Computed values

Crystal & System & Method & Remark & Result \\
\hline
α-cristobalite SiO2(101) with 4.9 single silanols per nm² & N atom (in a molecule with no bond to the surface; bonded to 3 H; accepting an H bond from O, donating an H bond to O) of intact adsorbed NH3, coverage 0.61 per nm² & HSE06 ΔSCF on r2SCAN+rVV10 geometries & its lab check passed, but had no case like this & core-level N 1s binding energy (from the vacuum level of the adsorbate-free surface, calibrated to one measured line) 405.85 eV \\
β-Si3N4(0001) with 6.0 NH2 and 6.0 NH per nm² & surface N atom (bonded to 2 H, and to C of the adsorbate; accepting an H bond from N; 1.5 Å above the adsorbate-free surface's top heavy atom) beside reacted butanal (turned into C4H10NO (with NH2 from the slab, on Si)), coverage 0.67 per nm² & r2SCAN ΔSCF on r2SCAN+rVV10 geometries & its lab check passed, but had no case like this; other products may be lower & core-level N 1s binding energy (from the vacuum level of the adsorbate-free surface, calibrated to one measured line) 403.57 eV; core-level N 1s binding-energy shift (relative to the substrate's own line) 3.15 eV; initial-state part of the N 1s shift (relative to the substrate's own line) 1.80 eV; final-state (screening) part of the N 1s shift (relative to the substrate's own line) 1.35 eV \\
Si(100)-(2×1):H,OH with one of each on every dimer and all OH along the same edge of the row & N atom (in C6H16HfN2; bonded to 2 C and Hf; one of 2 alike) of the adsorbed product of the step O-H* + O-Hf(NEtMe)3* → (O)2Hf(NEtMe)2* + HNEtMe (earlier: Hf(NEtMe)4 binds at O-H and loses NEtMe as HNEtMe), coverage 0.85 per nm² & PBEsol ΔSCF on r2SCAN+rVV10 geometries & its lab check passed, but had no case like this; the product may have lower forms & core-level N 1s binding energy (from the vacuum level of the adsorbate-free surface, calibrated to one measured line) 402.45 eV \\
pristine TiN (100) facet & surface N atom (bonded to 5 Ti, and to Al of the adsorbate; 0.2 Å above the adsorbate-free surface's top heavy atom) beside intact adsorbed AlCl3, coverage 0.86 per nm² & RPBE ΔSCF on r2SCAN+rVV10 geometries & its lab check passed, but had no case like this & core-level N 1s binding energy (from the Fermi level, calibrated to one measured line) 397.31 eV; core-level N 1s binding-energy shift (relative to the substrate's own line) 0.09 eV \\
hydroxylated monoclinic HfO$_2$($\bar{1}$11) surface (2.3 terminal OH/nm², 2.3 bridging OH/nm²) & N atom (in C4H12HfN2; bonded to 2 C and Hf) of the adsorbed product of the step O-H* + O-Hf(NMe2)3* → (O)2Hf(NMe2)2* + HNMe2 (earlier: Hf(NMe2)4 binds at O-H and loses NMe2 as HNMe2), coverage 0.76 per nm² & HSE06 ΔSCF on r2SCAN+rVV10 geometries & its lab check passed, but had no case like this; the product may have lower forms & core-level N 1s binding energy (from the vacuum level of the adsorbate-free surface, calibrated to one measured line) 402.66 eV \\
bare AlN(10-10) & surface N atom (bonded to 3 Al, and to Si of the adsorbate; 0.1 Å above the adsorbate-free surface's top heavy atom) beside reacted SiF4 (split into F3Si (on Al and N) and F (on Al)), coverage 1.08 per nm² & r2SCAN ΔSCF on r2SCAN+rVV10 geometries & its lab check passed, but had no case like this; other products may be lower & core-level N 1s binding energy (from the vacuum level of the adsorbate-free surface, calibrated to one measured line) 402.58 eV; core-level N 1s binding-energy shift (relative to the substrate's own line) 1.47 eV; initial-state part of the N 1s shift (relative to the substrate's own line) 0.93 eV; final-state (screening) part of the N 1s shift (relative to the substrate's own line) 0.54 eV \\
pristine wurtzite ZnO(10$\bar{1}$0) & N atom (in C6H18HfN3; bonded to 2 C and Hf) of the adsorbed product of the step Hf(NMe2)4 → Hf(NMe2)3* + NMe2*, coverage 0.75 per nm² & HSE06 ΔSCF on r2SCAN+rVV10 geometries & its lab check passed, but had no case like this; the product may have lower forms & core-level N 1s binding energy (from the vacuum level of the adsorbate-free surface, calibrated to one measured line) 402.90 eV \\
bare Mo(110) slab & N atom (in C2H6N; bonded to 2 C, and to 2 Mo of the surface) of the adsorbed product of the step Hf(NMe2)4 → Hf(NMe2)3* + NMe2*, coverage 0.89 per nm² & r2SCAN ΔSCF on r2SCAN+rVV10 geometries & its lab check passed, but had no case like this; the product may have lower forms & core-level N 1s binding energy (from the Fermi level, calibrated to one measured line) 398.47 eV \\